First-principles data

## CaF2-type PtAl2, Pt-site Ti, 1/8 substitution
HSE results
density of states within about 0.4 eV of the Fermi level: 0.378 states/eV per atom

## tantalum vanadium nitride TaVN [P3m1], Ta-site Bi, 1/9 substitution
MVS results
density of states within about 0.4 eV of the Fermi level: 0.607 states/eV per atom

## Nb14FePt [P4/mmm], neutral Nb vacancy (site 3 of 5), 32-atom cell
GGA-PBEsol results
density of states within about 0.4 eV of the Fermi level: 0.854 states/eV per atom

## NdPdSb2 [P4/nmm], Pt substituting for Pd, 25% Pt
GGA-PBEsol results
density of states within about 0.4 eV of the Fermi level: 1.887 states/eV per atom
spin polarisation near the Fermi level: 68.24 %
largest spin moment on one atom: 3.253 μB

## Mg4Au2Ag3 [P-3m1], Hg substituting for Ag (14-fold site), 1 in 12
WC results
remark: doubtful
density of states within about 0.4 eV of the Fermi level: 0.261 states/eV per atom

## ZrV2N4 [Cmcm]
r²SCAN results
density of states within about 0.4 eV of the Fermi level: 0.531 states/eV per atom

## copper niobium oxide Cu3Nb2O8 [P-1], Cu-site Sc (site 2 of 2), 8.33% Sc doping
GGA-PBEsol results
remark: not the ground state
density of states within about 0.4 eV of the Fermi level: 0.240 states/eV per atom
spin polarisation near the Fermi level: -40.75 %
net spin moment of the cell: 9.972 μB
largest spin moment on one atom: 0.590 μB

## TiCr2TeS5 [Cm]
r2SCAN+rVV10 results
density of states within about 0.4 eV of the Fermi level: 0.389 states/eV per atom
spin polarisation near the Fermi level: 46.48 %
largest spin moment on one atom: 2.819 μB